BeCl6GeRb2 (R3m) was studied in r2SCAN+rVV10 shifted to the HSE06 gap, where its direct optical absorption onset E_onset at 1 μm⁻¹ equals 4.65 eV, its calculated optical absorption onset relative to E_g equals 0.18 eV, its direct optical absorption onset E_onset at 10 μm⁻¹ equals 4.77 eV, its direct contribution to the absorption coefficient at 589 nm equals 0.00 per μm and its η_max of an ideal 0.5 μm thick solar cell (direct transitions only) equals 0.0 %.
GaMnPtRh (I-4m2) was studied in r2SCAN meta-GGA, where its C_abs/V of a small sphere in water (400–700 nm) equals 11 μm²/μm³ and its C_abs/V of a small sphere in water (700–1350 nm) equals 3.4 μm²/μm³.
Within r2SCAN meta-GGA, CaCoGa3 (Pnma) is found to have a V_zz at the Ca nucleus of 2.02 ×10²¹ V/m², a quadrupole asymmetry parameter for calcium of 0.51, a size of the Ca NMR quadrupolar coupling C_Q of 1.99 MHz, a highest NQR transition frequency for Ca of 0.415 MHz, a V_zz at the Co nucleus of 1.46 ×10²¹ V/m² and a quadrupole asymmetry parameter for cobalt of 0.44.
BaNa2O4Si (I-42m) was studied in r2SCAN meta-GGA, where its V_zz at the Na nucleus equals 2.46 ×10²¹ V/m², its quadrupole asymmetry parameter for sodium equals 0.00, its size of the Na NMR quadrupolar coupling C_Q equals 6.18 MHz, its highest NQR transition frequency for Na equals 3.09 MHz, its V_zz at the Ba nucleus equals -8.89 ×10²¹ V/m² and its quadrupole asymmetry parameter for barium equals 0.00.
Within r2SCAN meta-GGA, CuIn4 (P4/mmm) is found to have a spectral width of the indefinite-permittivity range of 0.00 eV and a mean interband ε″ (800–2500 nm) of 50.
Within HSE06 hybrid DFT, Bi2NiO8Os (P-1) is found to have a calculated minimum vertical gap between the valence and conduction bands of 0.19 eV.
O6RhSr2Zr (C2/m) was studied in HSE06 hybrid DFT, where its electron effective mass along the lightest direction equals 0.47 mₑ, its electron effective mass along the heaviest direction equals 0.87 mₑ, its electron density-of-states effective mass equals 0.36 mₑ, its 300 K effective density of conduction-band states N_C equals 5.5e+18 cm⁻³, its hole effective mass equals 2.2 mₑ and its m_h* in the lightest direction equals 1.9 mₑ.
Within r2SCAN+rVV10, BaBr4H2 (Fdd2) is found to have an average Bader volume per Ba atom of 28.1 Å3, an average Bader volume per H atom of 4.0 Å3 and an average Bader volume per Br atom of 38.2 Å3.
Within r2SCAN+rVV10, GeHK (P21/m) is found to have a formation energy of -0.2 eV/atom.
AgF8SrZn2 (I-4) was studied in r2SCAN meta-GGA, where its mean atomic volume equals 13 A^3/atom.
AgBiFr2I6 (Fm-3m) was studied in r2SCAN+rVV10, where its average Bader charge of Fr equals 0.85 e, its average Bader charge of Ag equals 0.42 e, its average Bader charge of Bi equals 1.15 e and its average Bader charge of I equals -0.55 e.
C6H14Cr3N2O10 (P-1) was studied in r2SCAN+U+rVV10, where its n(C 2p) per atom summed over filled states equals 2.9, its normalized first moment of the occupied C 2p projected density of states about the VBM equals -4.55 eV, its n(O 2p) per atom summed over filled states equals 4.6 and its normalized first moment of the occupied O 2p projected density of states about the VBM equals -2.09 eV.
CuNiV2 (P4/mmm) was studied in r2SCAN meta-GGA, where its n(V 3d) per atom summed over filled states equals 4.0, its V 3d-band center vs. E_F (occupied states) equals -1.82 eV, its n(Ni 3d) per atom summed over filled states equals 8.8, its Ni 3d-band center vs. E_F (occupied states) equals -2.42 eV, its n(Cu 3d) per atom summed over filled states equals 9.7 and its Cu 3d-band center vs. E_F (occupied states) equals -3.59 eV.
RbBa4Sb3O (I4/mcm) was studied in r2SCAN+rVV10, where its n(Sb 5p) per atom summed over filled states equals 4.5, its normalized first moment of the occupied Sb 5p projected density of states about the VBM equals -1.18 eV, its n(O 2p) per atom summed over filled states equals 5.3 and its normalized first moment of the occupied O 2p projected density of states about the VBM equals -2.86 eV.
AgGaPdSc (F-43m) was studied in r2SCAN meta-GGA, where its calculated band gap E_g equals 0.0 eV.
Mg2Ag4Sn (Immm) was studied in r2SCAN meta-GGA, where its C_abs/V of a small sphere in water (400–700 nm) equals 17 μm²/μm³ and its C_abs/V of a small sphere in water (700–1350 nm) equals 3.4 μm²/μm³.
Within r2SCAN meta-GGA, IrNi4 (I4/m) is found to have a saturation magnetic polarisation J_s of 0.78 T and a spin polarisation at the Fermi level of -70 %.
Within r2SCAN meta-GGA, B2 CdLa is found to have a 5d-projected local density of states at the Fermi level per eV per lanthanum atom of 1.42, a 4f-projected local density of states at the Fermi level per eV per lanthanum atom of 0.13 and a 4d-projected local density of states at the Fermi level per eV per cadmium atom of 0.015.
Within HSE06 hybrid DFT, AsLi3MnO6 (C2) is found to have a largest absolute integrated magnetization in any Mn atomic sphere of 2.63 Bohr magnetons.
Within r2SCAN meta-GGA, Heusler Co2MnGa (Fm-3m) is found to have a C_abs/V of a small sphere in water (400–700 nm) of 8.1 μm²/μm³ and a C_abs/V of a small sphere in water (700–1350 nm) of 5.9 μm²/μm³.
Within r2SCAN meta-GGA, Pd4In3Ga (R3) is found to have an interband imaginary permittivity ε″ at 0.5 eV of 69, an interband imaginary permittivity ε″ at 0.75 eV of 30, an interband imaginary permittivity ε″ at 1 eV of 21, an interband imaginary permittivity ε″ at 1.25 eV of 23, an interband imaginary permittivity ε″ at 1.5 eV of 28 and an interband imaginary permittivity ε″ at 2 eV of 23.
Within HSE06 hybrid DFT, CrFrN2 (Fd-3m) is found to have a calculated band gap E_g of 0.0 eV.
Ga4La2MgPt3 (P-4m2) was studied in r2SCAN meta-GGA, where its mean atomic volume equals 20 A^3/atom.
Au3Ba4Br (Cmmm) was studied in r2SCAN meta-GGA, where its interband imaginary permittivity ε″ at 3 eV equals 1.4 and its interband imaginary permittivity ε″ at 5 eV equals 5.4.